Simulation summary

With LAK on r²SCAN geometries, we obtain for an O atom (bonded to 1 In, 2 Ga and 1 Zn; 3.88 Å from the defect) at interstitial H (charge -1; as a hydroxyl; nearest metals Zn at 2.4 Å, Ga at 2.4 Å, Ga at 2.8 Å, Ga at 3.4 Å and Ga at 3.6 Å) in amorphous InGaZnO4 (cooled at 270 K/ps) (remark: such values missed their lab check; a learned potential made the glass; metals trap two of the electrons, and in HSE06 such forms are almost never as stable as charge +1; includes a lasting rearrangement of the glass) a C_Q(¹⁷O) of -2.66 MHz.